Calculated properties

Calculations on LiBiO3 (R3c) with MACE-MPA-0 (machine-learned potential) yield a bulk modulus of 80 GPa.
Calculations on Cd3 S5 Se1 Zn3 (Cm) with Stillinger-Weber (force field) yield a bulk modulus of 70 GPa.
Calculations on C3 Nb1 Ta2 (P-3m1) with PET-OMat-S (machine-learned potential) yield a bulk modulus of 304 GPa.
With PET-MAD-S 1.6 (machine-learned potential), we obtain for Ge1 Si3 Ti1 V1 (C2) a bulk modulus of 144 GPa.
With DFT-LDA, we obtain for B1 K1 Li2 N2 (I4/mmm) a bulk modulus of 67 GPa.
With PET-OMat-S (machine-learned potential), we obtain for As1 Na1 (P2_12_12_1) a bulk modulus of 22 GPa.
Calculations on Nowotny–Juza LiZnN with DFT-LDA yield a bulk modulus of 140 GPa.
With PET-MAD-S 1.6+D3(BJ) (machine-learned potential), we obtain for Y5AlAs6 (P-6m2) a bulk modulus of 62 GPa.
In experiments on Nb (Im-3m), the bulk modulus is 170 GPa (bcc). Calculations on Nb with WC yield a bulk modulus of 180 GPa.
In the lab, HfN (Fm-3m) shows a bulk modulus of 306 GPa (rock salt, from single-crystal elastic constants). Calculations on rock-salt HfN with vdW-DF-cx yield a bulk modulus of 281 GPa.
With PET-OMat-S (machine-learned potential), we obtain for C1 Nb1 V1 (P3m1) a bulk modulus of 205 GPa.
With PET-OMat-S (machine-learned potential), we obtain for NiZn3 (Pm-3m) (on the lattice of NiPt3) a bulk modulus of 70 GPa.
As measured, BeTe (F-43m) has a bulk modulus of 66.8 GPa. With MACE-MPA-0 (machine-learned potential), we obtain for wurtzite BeTe (P6_3mc) a bulk modulus of 62 GPa.
Calculations on Re1 Rh1 (P4/mmm) with PET-OMAD-S (machine-learned potential) yield a bulk modulus of 324 GPa.
With r2SCAN meta-GGA, we obtain for L12 TiZn3 a bulk modulus of 113 GPa.
With SevenNet-l3i5 (machine-learned potential), we obtain for Ba2 O6 Ti1 Zr1 (P4/mmm) (in the Ba2HfZrO6 lattice) a bulk modulus of 125 GPa.